Calculated properties

r2SCAN+rVV10 gives a Cl atom (in Cl3Hf; bonded to Hf; one of 3 alike) of the adsorbed product of the step Si-H* + HfCl4 → Si-HfCl3* + HCl on Si0.5Ge0.5(100)-(2×1), with one H on each dimer atom (coverage 0.82 per nm²) (remark: one random arrangement of the alloy; the product may have lower forms) a Cl-Hf bond distance of 2.30 angstrom and a height relative to the topmost heavy atom of the surface before adsorption of 2.8 angstrom.

HSE gives a germanium substitutional on arsenic in ordered In0.75Al0.25As (P-43m) (chemically ordered alloy, elemental reservoirs (Δμi = 0 for all species)) (remark: not checked against measurements) a formation energy for EF in the middle of the band gap of 1.57 eV, a q minimizing the formation energy E_f(q) at EF = Eg/2 above the VBM of -1 e and an energy of formation for net charge -1 with the electron chemical potential at the VBM of 2.09 eV.

B2GP-PLYP-D3(BJ)//ωB97X-D3(BJ) predicts that the IrHCl2 + Cl⁺ + 2e⁻ channel in the electron ionization of gas-phase IrHCl3 (remark: not checked against measurements) has a thermodynamic energy threshold E_thr at 0 K of 15.33 eV.

B2GP-PLYP-D3(BJ)//ωB97X-D3(BJ) gives the gas-phase dissociation SnO(OH) → Sn(OH) + O (remark: not checked against measurements) a bond dissociation energy (BDE) at 0 K of 3.45 eV.

r2SCAN+rVV10 on rescaled rev-vdW-DF2 geometries gives a layer of atomic O on the Al-terminated Al3Ti(110) surface (O coverage of 5.7 atoms/nm²) (remark: the same calculation in rev-vdW-DF2 missed its lab check on pure metals; metastable, as a structure with another adatom moved lies lower) a mean adsorption energy per O atom (O taken from gaseous H2O minus H2, negative if exothermic) of -1.93 eV.

ωB97M-V//PBE0-D3(BJ) gives the gas-phase reaction TaCl3 → TaCl2 + Cl (remark: spin-contaminated; a ground state's spin is unsure) a DH_298 (bond dissociation enthalpy) of 473.0 kJ mol⁻¹, a G(products) − G(reactants) at 298 K and 1 bar of 435 kJ mol⁻¹, a G(products) − G(reactants) at 500 K and 1 bar of 408 kJ mol⁻¹ and a G(products) − G(reactants) at 700 K and 1 bar of 382 kJ mol⁻¹.

B2GP-PLYP-D3(BJ)//ωB97X-D3(BJ) gives dissociative electron attachment to gas-phase ZrF4(NH3) yielding ZrF3(NH3)⁻ + F (remark: not checked against measurements) a thermodynamic energy threshold E_thr at 0 K of 6.21 eV.

HSE predicts that missing O atom with F added, near the boundary of amorphous Al2O3 on amorphous InGaZn4O7 (distance from interface 1 into the amorphous Al2O3: 1.9 Å) (remark: one site in one model; a lower structure may be missing; not checked against measurements) has a reaction energy of passivation with F2 as the atomic reservoir, EF at midgap of amorphous InGaZn4O7 (negative if exothermic) of -2.96 eV and a reaction energy of passivation by HF with release of 1/2 H2, Fermi level at midgap of amorphous InGaZn4O7 (negative = exothermic) of -0.06 eV.

HSE06 on r2SCAN geometries predicts that an O atom (bonded to 2 In and 1 Zn; to 3 In and 1 Zn without the defect; 2.82 Å from the defect) at interstitial H (charge -1; as H on metal; nearest metals Zn at 1.6 Å, In at 1.9 Å, In at 2.9 Å, Zn at 3.1 Å and In at 3.5 Å) in non-crystalline In-Zn oxide of metal composition In:Zn = 5:1 (remark: such values missed their lab check; a learned potential made the glass; usually not the lowest form at this charge) has a ¹⁷O C_Q of 3.92 MHz.

PBE0-D3(BJ)//ωB97X-D3(BJ) gives the gas-phase dissociative ionization e⁻ + In(C5Me5)Me → In(C5Me5)⁺ + CH3 + 2 e⁻ (remark: not checked against measurements) a thermodynamic energy threshold E_thr at 0 K of 7.05 eV.

HSE gives an interstitial nitrogen atom neighboring an interstitial nitrogen atom in 4H-CSi (P63mc) (4H polytype, charge +1, spin 1/2, about C1 symmetry, nucleus: N with 2 C at 1.42 to 1.43 Å and 1 Si at 1.67 Å, part of the defect and with the most spin) (remark: this charge is never the stable one) a ¹⁴N principal hyperfine coupling constant (smallest in magnitude) of -1.27 MHz, a nitrogen-14 hyperfine interaction tensor eigenvalue with the middle absolute value of -1.69 MHz, a ¹⁴N HFC tensor principal value of greatest magnitude of 37.2 MHz and a core contribution to A_iso(¹⁴N) of -13.0 MHz.

ωB97M-V//ωB97X-D3(BJ) predicts that the gas-phase dissociation hfac⁺ (rearranged) → CF3CCHC(O)CF3 + O⁺ (parent molecule: the neutral radical of the hexafluoroacetylacetonato ligand) (remark: not checked against measurements; the ion is at best metastable) has a 0 K dissociation energy of 9.24 eV.

r2SCAN-D4/SMD//B3LYP-D4 with no outer waters predicts that the aqueous conversion of [In(C3H4N2)(H2O)5]³⁺ (octahedral, singlet, ligand bound by 1 ring N, protonated at ring N) to [In(C3H4N2)(H2O)7]³⁺ (dodecahedral, singlet, ligand bound by 1 ring N, protonated at ring N) (balanced by liquid water; ligand, in any protonation state: imidazole) (remark: not checked against measurements) has a standard Gibbs energy difference (products − reactants) at 25 °C of 29.0 kJ mol⁻¹.

r²SCAN gives a free-standing 1.17 nm diameter [100] nanowire of RuAl (Pm-3m) (24 atoms per repeat, as Al12Ru12, 300 K, current along the wire, by projection on atomic spheres) (remark: magnetic here, unlike the bulk, perhaps spuriously; functionals differ widely on its moments) a ballistic conductance projected onto the under-coordinated atoms, normalised to the total of 71.0 %.

HSE06 on r2SCAN geometries gives a Ga atom (bonded to 4 O at 1.83 to 1.90 Å) in low-density amorphous InGaZnO4 (5.24 g/cm³) (quenched sample no. 5, free of defects) (remark: such values missed their lab check; a learned potential made the glass) a ⁷¹Ga quadrupole coupling constant (C_Q) of 12.3 MHz.

LAK on r2SCAN geometries predicts that an O atom (bonded to 1 In, 1 Ga and 1 Zn; 3.45 Å from the defect) at interstitial H (charge -1; as H on metal; nearest metals Ga at 1.5 Å, Zn at 2.5 Å, In at 2.5 Å, Ga at 3.0 Å and Zn at 3.4 Å) in amorphous In-Ga-Zn-O (In:Ga:Zn = 1:3:2) (remark: such values missed their lab check; a learned potential made the glass; usually not the lowest form at this charge) has a ¹⁷O C_Q of 5.23 MHz.

ωB97M(2)//PBE0-D3(BJ) predicts that the gas-phase reaction La(nacnac)3 → La(nacnac)2 + nacnac (nacnac: N,N'-dimethyl-2,4-pentanediiminato) (remark: not checked against measurements; the functionals disagree widely) has a DH_298 (bond dissociation enthalpy) of 455.8 kJ mol⁻¹.

RPBE-D3//r2SCAN+rVV10 predicts that Hf(NEtMe)4 adsorbed on α-quartz SiO2(0001) with 9.7 geminal silanols per nm² (molecularly adsorbed at 0.70 per nm²) (remark: the same calculation in r2SCAN+rVV10 missed its lab check; at best metastable, as a reacted form is lower in r2SCAN+rVV10) has an adsorption energy E_ads (negative = exothermic) of -0.72 eV.

PBEsol on rescaled r2SCAN geometries predicts that S trapped at a vacancy of N in TiN (Fm-3m) (S next to 6 Ti, including the vacancy's formation, S taken from S2 gas, removed N referred to the pure element) (remark: not checked against measurements) has an energy of solution ΔE_sol (ZPE not included) of 2.50 eV and an E_sol incl. r2SCAN ZPE of 2.55 eV.

CCSD(T)//ωB97X-D3(BJ) predicts that the fragmentation of an isolated Ir(SiH3)(CO) molecule into Ir(CO)⁻ and SiH3 upon electron attachment (remark: not checked against measurements) has a thermodynamic energy threshold E_thr at 0 K of 1.48 eV.

scalar-relativistic CCSD(T) gives the Cl + Hg system (two neutral atoms in free space) (collision: head-on, energy: CM frame, electronic state: lowest found) (remark: not checked against measurements) a minimum approach distance at an energy of 1 eV of 1.939 angstrom, a minimum approach distance at an energy of 3 eV of 1.819 angstrom, a minimum approach distance at an energy of 10 eV of 1.614 angstrom, a minimum approach distance at an energy of 30 eV of 1.377 angstrom, a minimum approach distance at an energy of 100 eV of 1.093 angstrom and a minimum approach distance at an energy of 300 eV of 0.853 angstrom.

rev-vdW-DF2 gives CH3N(CH3)CH2C/NiAl(110) with mixed Al/Ni termination a net QTAIM charge on the adsorbate of -1.45 e, a Δφ on adsorption at 0.94 nm² per adsorbate of -1.15 eV and a maximum harmonic vibrational wavenumber of the adsorbate of 3014 1/cm.

ωB97M(2)//PBE0-D3(BJ) gives the gas-phase reaction La(iPr-fmd)3 → La(iPr-fmd)2 + iPr-fmd (iPr-fmd: N,N'-diisopropylformamidinato) (remark: not checked against measurements) a DH_298 (bond dissociation enthalpy) of 484.5 kJ mol⁻¹.

GGA-PBEsol gives polar orthorhombic (Pca2_1) HfO2, W on 12.5% of cation sites, compensating cation vacancies on 6.25% of cation sites (fully relaxed Hf26W4O64 supercell, one special quasi-random structure) (remark: not checked against measurements; uncertain, as one strain is very soft) a K_VRH of 150 GPa and a Hill average of the shear modulus, μH of 77 GPa.